DFT results

GGA-PBE gives a (010) thin film of calcium diantimonide (CaSb₂) (t ≈ 9 Å, outermost Ca atoms replaced with Ba) a vacuum work function of 2.8 eV.

GGA-PBEsol gives the (0001) surface plane of corundum divanadium trioxide (No. 167) (film thickness 9.5 Å) a vacuum work function of 3.3 eV. Measurements on V2O3 (R-3c) find a work function of 4.9 eV (photoemission spectroscopy).

vdW-DF-C09 gives the (001) surface plane of osbornite (titanium(III) nitride) (film thickness 18.9 Å) a vacuum work function of 2.9 eV. In experiments on TiN (Fm-3m), the work function is 3.75 eV.

GGA-PBE gives the (11-20) surface of CoNiSi4 (R-3m) (5.7 Å film) a vacuum work function of 4.8 eV.